When AuBa2As (Fm-3m, #225) is calculated with GAM, the lowest optical phonon at the zone centre (negative if imaginary) is 56.38 cm⁻¹.

We ran HSE06 on Nb2Pb3O8 (R-3m, #166) (constrained to the Ba3Nb2O8 lattice) and found that its lowest optical phonon at the zone centre (negative if imaginary) is -53.34 cm⁻¹.

We ran optB88-vdW on Ga3AgAs2S2 (P-4m2, #115) (constrained to the AgGa3As2Se2 lattice) and found that its lowest optical phonon at the zone centre (negative if imaginary) is -94.59 cm⁻¹.

When Ga2AlAs3 (P3m1) is calculated with PBEsol, the lowest optical phonon at the zone centre (negative if imaginary) is 54.95 cm⁻¹, the mean lattice thermal conductivity at 300 K is 32.13 W/(m K), the lattice thermal conductivity across the c axis at 300 K is 34.78 W/(m K), the lattice thermal conductivity along the c axis at 300 K is 26.83 W/(m K) and the mean lattice thermal conductivity at 300 K with a single isotope of each element is 32.55 W/(m K).

When TaTiCd (P4/nmm, #129) is calculated with PBEsol, the lowest optical phonon at the zone centre (negative if imaginary) is 78.97 cm⁻¹, the resistivity from phonons at 300 K (in the basal plane) is 24.57 μΩ cm, the resistivity from phonons at 300 K (along c) is 71.13 μΩ cm, the electron-phonon coupling constant λ is 0.408 and the electrons' mean free path at 300 K is 5.706 nm.

We ran r²SCAN on MgCsSbBr6 (P312, #149) (under 6 GPa pressure) and found that its lowest optical phonon at the zone centre (negative if imaginary) is -46.46 cm⁻¹, its mean electronic relative permittivity is 4.021, its long-wavelength refractive index (mean over directions) is 2.005 and its birefringence (extraordinary less ordinary index) is -0.072.

When Ge3PbC4 (Pm, #6) is calculated with r²SCAN, the lowest optical phonon at the zone centre (negative if imaginary) is 25.91 cm⁻¹.

We ran PBEsol on CuGa3P2Se2 (P-4m2) and found that its lowest optical phonon at the zone centre (negative if imaginary) is 56.82 cm⁻¹.

Experiment gives InPO4 (orthorhombic, Cmcm) a refractive index of 1.618 (middle principal value). When InPO4 (I-4, #82) is calculated with PBEsol, the lowest optical phonon at the zone centre (negative if imaginary) is 99.01 cm⁻¹, the mean electronic relative permittivity is 2.542, the long-wavelength refractive index (mean over directions) is 1.594 and the birefringence (extraordinary less ordinary index) is 0.014.

We ran HSE06 on Fr4ZnAs2 (R-3m) (on the lattice of Fr4ZnP2) and found that its lowest optical phonon at the zone centre (negative if imaginary) is 22.67 cm⁻¹.

When TiZnO3 (Cmc21, #36) is calculated with PBEsol, the lowest optical phonon at the zone centre (negative if imaginary) is 47.80 cm⁻¹, the mean electronic relative permittivity is 6.087 and the long-wavelength refractive index (mean over directions) is 2.467.

We ran MACE-MPA-0 (machine-learned potential) on GaTeS (Cmcm, #63) (under 4.5 GPa pressure) and found that its lowest optical phonon at the zone centre (negative if imaginary) is -126.8 cm⁻¹.

We ran HSE06 on Nb5TaS6 (P-31m, #162) (+3% equibiaxial strain in (0001)) and found that its lowest optical phonon at the zone centre (negative if imaginary) is 65.37 cm⁻¹.

We ran PBEsol on Y2SbSe (R-3m, #166) (constrained to the Sc2SbSe lattice) and found that its lowest optical phonon at the zone centre (negative if imaginary) is 169.7 cm⁻¹.

We ran PET-OMAD-S (machine-learned potential) on Ag3CdPt6 (Pm, #6) (+0.75% equibiaxial strain in (010)) and found that its lowest optical phonon at the zone centre (negative if imaginary) is 32.63 cm⁻¹.

We ran r²SCAN on Cd4SSeTe2 (R3m, #160) (-0.5% equibiaxial strain in (0001)) and found that its lowest optical phonon at the zone centre (negative if imaginary) is 23.52 cm⁻¹.